Calculated properties

Within PBEsol+D3(BJ), SbSeCl (C2/m, #12) (remark: doubtful: it includes the strain energy of another functional's geometry) is found to have a heat of formation of -0.57 eV/atom.
Within GGA-PBEsol, a Fe dopant on a vanadium site (Fe_V) in VCo₃ (Pm-3m, #221) (1 in 8) is found to have a DOS near EF (about ±0.4 eV) of 1.116 states/eV per atom, a spin polarization P close to the Fermi level of 7.55 %, a net spin magnetisation per cell of 4.152 μB and a highest spin moment of any atom of 2.455 μB.
A neutral Sb monovacancy (V_Sb) (site 2 of 2) in Al₆P₃AsSb₂ (Pm, #6) (24-atom cell) was studied in GGA-PBEsol (remark: doubtful: the moment doesn't fit the electron count, so bands are partly filled on this k-mesh), where its calculated HOMO-LUMO gap equals 0.000 eV.
Within GGA-PBEsol, Sc₂AsSe (11-20) (R-3m, #166) (9.5 Å film) is found to have a DOS near EF (about ±0.2 eV) of 0.483 states/eV per atom.
Within HSE06, AgIn₅Sb (1 0 0) (I4mm, #107) (6.6 Å film) (remark: doubtful: the cells may differ in a second way, such as a distortion that only some of them made, so their differences needn't come from the stated change) is found to have a DOS near EF (about ±0.2 eV) of 0.274 states/eV per atom.
CsHS₂O₇ (0 1 0) (P-1, #2) (7.6 Å film) was studied in r²SCAN, where its VBM depth below vacuum equals 8.17 eV.
A Pb dopant on a Mg site (Pb_Mg) in CaMgP (I4/mmm, #139) (1 in 10) was studied in HSE06 (remark: doubtful: it includes the strain energy of another functional's geometry), where its substitutional energy equals 1.57 eV.
Within r2SCAN+rVV10, Ti2N (P-3m1) is found to have a DOS near EF (about ±0.4 eV) of 0.746 states/eV per atom.
TlSbF₆ (1 0 0) (C2/m, #12) (3.8 Å film) was studied in GGA-PBEsol, where its surface energy equals 0.07 J/m^2.
Within GGA-PBEsol, PtPd₈As₂ (C2/m, #12) is found to have an incompressibility of 183 GPa.
Within HSE06, CaNi₄Sb₂ (I4/mcm, #140) is found to have a DOS near EF (about ±0.4 eV) of 0.425 states/eV per atom.
Within r2SCAN+D3(BJ), an atomically thin sheet of ScHCl (R-3m, #166) (2 layers) is found to have a DOS near EF (about ±0.2 eV) of 0.197 states/eV per atom.
Within MACE-MPA-0+D3(BJ) (machine-learned potential), the (101) surface of RuAl2 (I4/mmm) (8.8 Å film) is found to have a surface energy of 2.52 J/m^2.
MnFe₂Co₃Ni₆ (P2/m, #10) was studied in r²SCAN, where its DOS near EF (about ±0.4 eV) equals 0.686 states/eV per atom, its spin polarization P close to the Fermi level equals -54.48 % and its highest spin moment of any atom equals 3.495 μB.
Within r²SCAN, Ca₂Mg₃Ag (P6₃/mmc, #194) is found to have a DOS near EF (about ±0.4 eV) of 0.587 states/eV per atom.
Within HSE06, Zr₃Ti₃SiAs₂ (10-10) (P-62m, #189) (17.9 Å film) is found to have a calculated energy band gap of 0.00 eV.
La₄Pt₂Pd₂AsP₃ (Imm2, #44) was studied in MACE-MPA-0 (machine-learned potential), where its G_Hill equals 37.04 GPa, its isotropic Young's modulus in the Voigt–Reuss–Hill (VRH) scheme equals 99.17 GPa, its highest zone-center phonon frequency of the computed cell equals 287.5 cm⁻¹, its mixing enthalpy with respect to P-6m2 La₂PtPdP₂ and P-6m2 La₂PtPdAs₂ equals 2.704 meV atom⁻¹, its isotropic Poisson ratio (VRH) equals 0.339 and its polycrystalline longitudinal sound velocity equals 4.240 km/s.
Within HSE06, the (100) surface of CdSn4Se5 (I4/m) (18.6 Å film) (remark: doubtful: it includes the strain energy of another functional's geometry) is found to have a surface energy of 0.16 J/m^2.
Within HSE06+D3, GaAlS3 (Cmc21) (remark: doubtful) is found to have an electron effective mass of 0.44 m₀.
Within PET-OMat-S (machine-learned potential), Pd₈Si₂P (C2/m, #12) is found to have a G_Hill of 34.51 GPa, an isotropic Young's modulus in the Voigt–Reuss–Hill (VRH) scheme of 96.61 GPa, an isotropic Poisson ratio (VRH) of 0.400, a polycrystalline longitudinal sound velocity of 4.628 km/s, a transverse wave speed cT in a polycrystalline solid of 1.891 km/s and a Debye temperature from elastic constants of 260.2 K.
Within SG4, the (100) surface of InGa2As3 (C2) (18.4 Å film) is found to have a calculated smallest valence-to-conduction band gap at the same k-point of 0.562 eV.
Sr2Pd2Au2As2BiSb (Imma) was studied in HSEsol, where its cell volume per atom equals 22.7 Å³ per atom.
A neutral Al monovacancy (V_Al) (site 2 of 2) in In₅Al₂As₇ (P1, #1) (28-atom cell) was studied in BLYP, where its calculated maximum gap around the Fermi energy equals 0.246 eV and its calculated HOMO-LUMO gap equals 0.000 eV.
Within r²SCAN, Co₄Zn (1 1 0) (I4/m, #87) (7.8 Å film) is found to have a vacuum work function of 4.43 eV.
Rh₈Ni (I4/mmm, #139) was studied in GGA-PBEsol, where its cell volume per atom equals 13.2 Å³ per atom.
Within LDA, a W dopant on a Re site (W_Re) in K₄Re₂OCl₁₀ (Fmmm, #69) (1 in 4) (remark: not the ground state; doubtful: the moment doesn't fit the electron count, so bands are partly filled on this k-mesh) is found to have a calculated maximum gap around the Fermi energy of 0.379 eV and a calculated HOMO-LUMO gap of 0.000 eV.
Within HISS, TiAuAl (I4mm, #107) is found to have a DOS near EF (about ±0.4 eV) of 0.357 states/eV per atom.
Cu substituting for Pd (site 2 of 3) in SrPd12 (Immm) (1 in 24) was studied in HSE06, where its DOS near EF (about ±0.4 eV) equals 0.805 states/eV per atom.
Mn substituting for Hf in Hf2S (P63/mmc) (1 in 16) was studied in AM05 (remark: doubtful: it includes the strain energy of another functional's geometry), where its substitutional energy equals 1.82 eV.
Within WC, a W dopant on a Mo site (W_Mo) in VTaMo₂O₁₀ (P4mm, #99) (1 in 4) is found to have a DOS near EF (about ±0.4 eV) of 0.249 states/eV per atom, a spin polarization P close to the Fermi level of -4.55 %, a net spin magnetisation per cell of 1.693 μB and a highest spin moment of any atom of 0.739 μB.
The (10-10) surface of CaHgSn (P63mc) (8.3 Å film) was studied in r2SCAN+SOC, where its vacuum work function equals 4.09 eV.
Within HSE12+SOC, an atomically thin sheet of HfZrPtSe₆ (Cm, #8) (1 layer) is found to have a VBM depth below vacuum of 5.85 eV.